Formula & Space group & Case & Method & Result \\
\hline
CaZn$_2$N$_2$ & P$\bar{3}$m1, No. 164 & holes & r²SCAN with spin–orbit coupling & Seebeck coefficient at 300 K (doping 1e+18 per cm³) 532 μV/K; Seebeck coefficient at 300 K (doping 1e+19 per cm³) 335 μV/K; Seebeck coefficient at 300 K (doping 1e+20 per cm³) 154 μV/K; Seebeck coefficient at 300 K (doping 1e+21 per cm³) 57 μV/K \\
BaAgBi & P6$_3$/mmc, No. 194 & - & r²SCAN+rVV10 & thermal expansion at 300 K (a) 14.6 ppm/K; thermal expansion at 300 K (b) 14.6 ppm/K; thermal expansion at 300 K (c) 14.4 ppm/K \\
Ge$_3$F$_8$ & P2$_1$/c, No. 14 & - & r²SCAN+rVV10 & rms displacement at 298 K (Ge, a) 0.118 Å; rms displacement at 298 K (Ge, b) 0.118 Å; rms displacement at 298 K (Ge, c) 0.114 Å; rms displacement at 298 K (F, a) 0.140 Å; rms displacement at 298 K (F, b) 0.128 Å; rms displacement at 298 K (F, c) 0.136 Å \\
MgCrO$_4$ & Cmcm, No. 63 & - & DFT-r2SCAN & rms displacement along one axis at 0 K (Mg) 0.053 Å; rms displacement along one axis at 0 K (Cr) 0.038 Å; rms displacement along one axis at 0 K (O) 0.059 Å \\